Computed values

Ca2U3O4Cl14 in P-1 by r²SCAN+rVV10 => mass per unit volume 3.76 g cm⁻³, E_coh per atom 4.65 eV atom⁻¹
HgTeO3 in P-1 by r2SCAN => mass per unit volume 7.87 g cm⁻³, formation energy ΔEcp relative to the most competing phases 15 meV per atom, E_coh per atom 3.07 eV atom⁻¹; vs experiment: HgTeO3 (phase not stated): density 7.66 g/cm³
Ca2AlTaO6 in P21/c by r2SCAN => mass per unit volume 5.77 g cm⁻³, formation energy ΔEcp relative to the most competing phases -30 meV per atom, E_coh per atom 6.63 eV atom⁻¹
RaSe3S4 in P3 by r²SCAN+rVV10 => mass per unit volume 4.26 g cm⁻³, formation energy ΔEcp relative to the most competing phases 85 meV per atom, E_coh per atom 3.31 eV atom⁻¹
MoNi14Si in Pmmm by r2SCAN => mass per unit volume 9.04 g cm⁻³, E_coh per atom 4.75 eV atom⁻¹, electronic density of states at the Fermi level N(EF) 1.021 per eV per atom
CaRh2B2 in Fddd by r2SCAN => mass per unit volume 6.19 g cm⁻³, formation energy ΔEcp relative to the most competing phases -39 meV per atom, E_coh per atom 5.75 eV atom⁻¹, electronic density of states at the Fermi level N(EF) 0.16 per eV per atom
CaCd15Ge15SiAs32 in P1 by HSEsol => mass per unit volume 5.48 g cm⁻³, formation energy ΔEcp relative to the most competing phases 51 meV per atom
Sc6GaN6 in P4/nmm by r2SCAN => mass per unit volume 4.62 g cm⁻³, formation energy ΔEcp relative to the most competing phases 65 meV per atom, E_coh per atom 6.23 eV atom⁻¹, electronic density of states at the Fermi level N(EF) 0.11 per eV per atom